At the r2SCAN level, La2Ni4PdP3 (space group P-4m2) shows a reflectance (450 nm) of 46 %, a reflectance (550 nm) of 46 %, a reflectance (633 nm) of 49 % and a reflectance (650 nm) of 50 %.